First-principles data

Formula; Symmetry; Method; Height by a learned potential above the mixture, or above the other try [meV per atom]; Pressure by a learned potential at DFT's cell [GPa]
Rb3VNF5; I4/m; the learned potential PET-OMATPES (at r2SCAN+U's structures); 83; -0.8